Calculations on a (100)-oriented surface of ZrSe₂ (Pca2₁, No. 29) (13.3 Å film) with SevenNet-l3i5 (machine-learned potential) yield a surface energy per unit area of 0.7 J/m2. Calculations on a neutral hafnium-on-gallium antisite in Ga₂AgHf (P4/mmm, No. 123) (32-atom cell, from the pure elements) with PET-MAD-S 1.6 (machine-learned potential) yield a defect formation enthalpy ΔHf of 0.9 eV. With PBEsol, we obtain for a (11-20)-oriented surface of Al₃Ga₂As₃Sb₂ (R3m, No. 160) (8.3 Å film) a VBM depth below vacuum of 5.0 eV. Calculations on a neutral titanium-on-aluminum antisite (next to 8 Al, 2 Mo and 2 Ti) in Al₈MoTi₃ (Amm2, No. 38) (36-atom cell, from the pure elements) with PET-OMat-S (machine-learned potential) yield a defect formation enthalpy ΔHf of 0.2 eV. With HSE06@PBE, we obtain for the (311) surface of antifluorite Li2Te (Fm-3m) (11.8 Å film) an electron affinity of 2.2 eV. With r2SCAN, we obtain for SnSSe (Imma, No. 74) a calculated smallest direct gap of 0.735 eV. Calculations on a sheet of FePTe₃ (R-3, No. 148) (2 layers) with LDA (remark: doubtful) yield a calculated energy gap of 0.0 eV. With PBE, we obtain for SnCs₂I₄Cl₂ (I4/mmm, No. 139) a density of 3.971 g/cc, a ⟨dNN⟩ of 3.040 angstrom, a lattice parameter a of 8.343 angstrom, a cell parameter along the c axis of 11.57 angstrom, a ⟨dNN⟩ for I of 2.893 angstrom and a ⟨dNN⟩ for Cl of 2.508 angstrom.